r²SCAN0 predicts that hexagonal Al5Co2 (P6_3/mmc) has a ΔEf of -0.2 eV atom⁻¹. Experimentally, it has a formation enthalpy of -294 kJ/mol (ε).